With LAK on r2SCAN geometries, we obtain for W_Ge-doped rutile-type GeO2 (P42/mnm) at 4.17% Ge-site occupancy (1.5×10^21 cm^-3) (periodic array of neutral dopants, at the undoped r2SCAN lattice, site symmetry mmm, no spin-orbit coupling) (remark: not checked against measurements; another form is close in energy, and other methods may prefer it) a calculated mean energy of the lowest majority-spin impurity band in the gap (above the valence band edge) of 1.73 eV, a calculated bottom of the lowest majority-spin impurity band in the gap (above the valence band edge) of 1.71 eV, a calculated top of the lowest majority-spin impurity band in the gap (above the valence band edge) of 1.74 eV, a filling of the lowest majority-spin impurity band in the gap of 100 %, a share on W of the lowest majority-spin impurity band in the gap of 78 % and a share on W's neighbors of the lowest majority-spin impurity band in the gap of 6 %.